Computed values

Calculations on hexagonal antiperovskite BiBa3N (temperature: 900, bands: hse06, carriers: holes, doping: 19) with strained cells' stresses (r²SCAN) yield a longitudinal elastic stiffness given to AMSET of 46 GPa. With linear response in r²SCAN, we obtain for rhombohedral ThTbSe2 [#166] a λep (r2SCAN) of 0.98. Calculations on orthorhombic Au3NiY4 [#25] with Ziman's formula (on r²SCAN's electron-phonon coupling, with PBEsol's spin-orbit correction) yield a phonon-limited TCR at 300 K (r2SCAN, including any SOC correction) of 0.348 % per K. Calculations on orthorhombic CdSmCsTe3 [#63] with HSE06 with spin-orbit coupling where it matters, averaged at 300 K, over all directions (remark: without spin-orbit coupling) yield an average hole effective mass (HSE06) of 0.49 m0. Calculations on cinnabar-type HgSe [P3221] with PBEsol, with HSE06's band energies yield a τm (holes) of 8 fs, a μp ∥ c (uniaxial crystal) of 3 cm2/V·s, a mobility of holes along the most favourable axis, computed using full matrix elements of 10 cm2/V·s, an absolute value of the Seebeck coefficient S at p = 10¹⁸ cm⁻³ (p-type, same model) of 660 μV/K, a HSE06 valence-band density-of-states mass of 3.52 m0 and a p-type weighted mobility μp(md*/m0)^(3/2) of 51 cm2/V·s. With DFT (r2SCAN), we obtain for trigonal MnNaTe2 [#164] (remark: the magnetic order is undecided) a magnetic moment of 1.00 μ_B/atom. Calculations on monoclinic Sn2PbGeTe4 [#8] (temperature: 600, bands: hse06, carriers: electrons, doping: 19) with strained cells' levels (r²SCAN, without spin-orbit coupling) yield an electron deformation potential of 3.4 eV. Calculations on rhombohedral FeNiO3 [#148] with DFT (r2SCAN) yield a magnetic moment of 0.40 μ_B/atom. With HSE06+D3, we obtain for rhombohedral CsCl3 [#166] a heat of formation of -1.25 eV per atom. Calculations on the (112) surface of Sc4NbP5 [I4/mmm] with DFT (r2SCAN) yield a surface energy σ of 0.95 J/m². With DFT-PBEsol, we obtain for tetragonal AlBeIr4HfSc [#123] a shear modulus G of 107 GPa and an elastic modulus of 277 GPa. Calculations on the (100) surface of tetragonal Be2SeS [#115] with DFT (r2SCAN) yield a surface energy σ of 0.61 J/m². Calculations on tetragonal triiron aluminide [#139] with DFT (r2SCAN) yield a max. atomic moment of 2.65 μ_B, a net magnetization of 1.77 T, a magnitude of the spin polarization at the Fermi level of 21 % and an energy of the lowest non-ferromagnetic order relative to the ferromagnetic state of 137 meV per magnetic atom. In experiments on Fe3Al (D03, Fm-3m), the ordered moment is 2.14 μB (for Fe, the other Fe site, not Fe1). In experiments on Fe3Al (phase not stated), the saturation magnetisation is 1.4 T (13 wt% Al). Calculations on orthorhombic Au3Zr [#59] with r²SCAN+rVV10 yield an incompressibility of 168 GPa. With r²SCAN+rVV10, we obtain for orthorhombic TaNaK2Se2S2 [#42] a magnetic moment of 0.00 μ_B/atom. With DFT-PBEsol, we obtain for cubic InPd [#221] a magnetic moment of 0.00 μ_B/atom. Calculations on CuAu-ordered InAlAs2 [P-4m2] with r²SCAN+rVV10 yield a calculated density of 4.80 g/cm³, a decomposition energy ΔEd (compound minus competing phases) of 12 meV/atom and an E_coh per atom of 3.60 eV per atom. With Boltzmann equation in r²SCAN, we obtain for stannite GaZn2CuSe4 [#121] a wave-like tunneling fraction of the lattice thermal conductivity at 300 K from the Boltzmann transport equation with r2SCAN of 1.84 %, a r2SCAN Boltzmann-transport lattice thermal conductivity anisotropy (highest/lowest direction) at 300 K of 1.09, a lattice thermal conductivity along the least conductive direction at 300 K (BTE, r2SCAN) of 9.21 W/m·K, a mean relative phonon linewidth at 300 K (BTE, r2SCAN) of 1.37 % and a r2SCAN BTE lattice thermal conductivity at 300 K, averaged over x, y and z of 9.47 W/m·K. Calculations on SrGaAsTe [Cmc21] with r²SCAN, for one domain at 0 K yield a magnitude of d33 along [001] of 15.3 pC/N. With DFT (r2SCAN), we obtain for KNb(BO3)2 [R-3] a heat of formation of -2.68 eV per atom. With AMSET without the carriers' screening of phonons (r²SCAN's bands fitted to HSE06's, with spin-orbit coupling), we obtain for AgAuSb2Te2 [Cc] (temperature: 600, bands: hse06, carriers: holes, doping: 19) a Fröhlich scattering rate for holes in the pristine material at 600 K of 17.4 per ps and a thermoelectric power from AMSET for 10¹⁹ holes/cm³ at 600 K of 425 μV/K. With PBE0, we obtain for Ba7Ca2Si12O15(CN2)6N8 [P1] a volume per atom of 15.0 Å3/atom. Calculations on rhombohedral Be2W2SiC4 [#166] with hybrid DFT (HSE06) yield a computed band gap Eg of 0.00 eV. Calculations on MgPt3O6 [Cmmm] (temperature: 300) with DFT (r2SCAN) yield a c-axis phonon thermal conductivity κph at T = 300 K (Boltzmann transport equation, r²SCAN meta-GGA) of 37.49 W/m·K.